Q: What does the RPA on a reaction (on r²SCAN's orbitals) give for Ti3Rh2 (P4/mmm)?
A: The RPA energy release (−ΔE) for the H₂ uptake reaction is 1.27 eV per molecule.